Computed values

| Compound | Space group | Method | Remark | Electrical resistivity at 300 K [μΩ cm] |
|---|---|---|---|---|
| cubic intermetallic HfRuRhIn | F-43m, no. 216 | DFT-PBEsol | - | 9.8 |
| tetragonal barium gold indium germanide BaAuIn2Ge | I4mm, no. 107 | DFT-PBEsol | - | 23.6 |
| trigonal intermetallic Au2In3 | P-3m1, no. 164 | DFT-r2SCAN | - | 15.7 |
| tetragonal LaCu2AsP | I4mm, no. 107 | DFT-PBEsol | - | 28.0 |
| BaInGe | P3m1 | DFT-PBEsol | - | 88.5 |
| tetragonal intermetallic NbW4 | I4/mmm, no. 139 | DFT-PBEsol | - | 4.4 |
| Y2Si | Cmcm | DFT-PBEsol | doubtful | 101.7 |
| tetragonal intermetallic TaNbMo3 | I4mm, no. 107 | DFT-r2SCAN | - | 5.9 |